[HSE06 on r2SCAN+rVV10 geometries] vacancy-compensated Ga-doped Pca2₁ Hf0.5Zr0.5O2, Ga on 6.25% of cation sites and vacancies on 1.56% of O sites, clamped to the polar phase's (111) plane at -1% biaxial strain, in its own lowest orientation, one quasi-random Hf15Zr15Ga2O63 cell (remark: not checked against measurements): theoretical bandgap energy (counting any defect levels) = 5.21 eV
[HSE06 on r2SCAN+rVV10 geometries] polar orthorhombic (Pca21) Hf0.5Zr0.5O2, (111) film at -2% biaxial strain, one quasi-random Hf16Zr16O64 cell, uniform polarization reversal through the tetragonal structure: theoretical bandgap energy (at the transition state) = 6.04 eV
[DFT (LDA)] wurtzite GaN with Ca on 16.7% of the cation sites and Hf on 16.7% of the cation sites, (0001) film at -2% biaxial strain, one quasi-random Ga32Ca8Hf8N48 cell (remark: the same calculation in HSE06 missed its lab check): theoretical bandgap energy (counting any defect levels) = 1.50 eV
[HSE06 on r2SCAN+rVV10 geometries] wurtzite AlN with Gd on 8.33% of the cation sites, (0001) film at +3% biaxial strain, one quasi-random Al44Gd4N48 cell, uniform polarization reversal through the layered hexagonal structure (remark: 4f levels left out): theoretical bandgap energy (at the transition state) = 3.65 eV
[HSE06 on r2SCAN+rVV10 geometries] layered hexagonal GaN doped with 4.17 cat% Nd, held flat, stress-free, one quasi-random Ga46Nd2N48 cell (remark: this method missed its lab check; 4f levels left out): theoretical bandgap energy (counting any defect levels) = 2.57 eV
[HSE06 on r2SCAN+rVV10 geometries] AlN:Sc (layered hexagonal, planarity enforced, 41.7% of cation sites, adjacent (0001) planes filled sequentially), stress-free, Al28Sc20N48 cell (remark: this method missed its lab check): theoretical bandgap energy (counting any defect levels) = 3.14 eV
[HSE06 on r2SCAN+rVV10 geometries] (100)-oriented TiO2/ZrO2 superlattice in the rutile structure, 1 and 1 cation planes in turn, stress-free, space group Cmc21 (remark: not checked against measurements): theoretical bandgap energy = 4.21 eV
[HSE06 on r2SCAN+rVV10 geometries] Hf-substituted perovskite SrTiO3 (1 Hf on Ti sites per 4 formula units), (111) film at 0% biaxial strain, space group P1 (remark: not checked against measurements; for one orientation of the dopants): theoretical bandgap energy = 3.71 eV
[HSE06 on r2SCAN+rVV10 geometries] polar orthorhombic (Pca21) HfO2, (011) film at 0% biaxial strain (remark: not checked against measurements): theoretical bandgap energy = 6.15 eV
[HSE06 on r2SCAN+rVV10 geometries] wurtzite GaN with Sb on 4.17% of the cation sites, stress-free, one quasi-random Ga46Sb2N48 cell, lowest unconstrained path found for polarization reversal in 48 formula units (remark: the saddle is unconfirmed): theoretical bandgap energy (at the transition state) = 1.95 eV
[HSE06 on r2SCAN+rVV10 geometries] 180° wall with an (010) wall plane in the polar o-phase (Pca2_1) of ZrO2, with the tetragonal pattern reversed and the polar layers shifted by half a cell, at -1% biaxial strain across the polar axis (remark: not checked against measurements): theoretical bandgap energy (of a single domain, on the supercell's k-mesh) = 5.53 eV, theoretical bandgap energy (with the walls, on the supercell's k-mesh) = 4.99 eV, valence-band edge shift with respect to the single domain = 0.43 eV, Ec − Ec(single domain) = -0.11 eV
[rev-vdW-DF2 with spin-orbit coupling] 7L-WS2 in the AbA/BcB/CaC/AbA/BcB/CaC/AbA stacking configuration, sites lettered from the bottom, anions in capitals (remark: not checked against measurements): theoretical bandgap energy = 0.78 eV
[DFT (LDA)] polar orthorhombic (Pca21) HfO2 with In on 6.25% of the cation sites and compensating vacancies on 1.56% of the O sites, (001) film at -2% biaxial strain, one quasi-random Hf30In2O63 cell (remark: not checked against measurements): theoretical bandgap energy (counting any defect levels) = 3.43 eV
[HSE06 on r2SCAN+rVV10 geometries] GaSe-type AlTe monolayer on a polar α-In2Se3 monolayer, 1×1 on 1×1 cells, the polar layer strained to fit, the polar layer's dipole away from GaSe-type AlTe, which lies on its sixfold side (remark: not checked against measurements): theoretical bandgap energy = 0.51 eV
[DD-PBE0 on r2SCAN+rVV10 geometries] TiO2 in the anatase structure with 1 interstitial Mg accompanying 1 Mg-for-Ti substitution per 16 formula units, lowest arrangement found, stress-free, space group Pmm2 (remark: not checked against measurements): theoretical bandgap energy = 3.44 eV
[optB86b-vdW] a bilayer of α-In2Se3 (fourfold side down) on α-In2Se3 (fourfold side up) in AcBbA BcCaB stacking, under a vertical pressure of 2 GPa, sites lettered from the bottom, anions in capitals (remark: not checked against measurements; a layer's own planes slip at some shifts, so it may keep its form only by symmetry): theoretical bandgap energy = 0.50 eV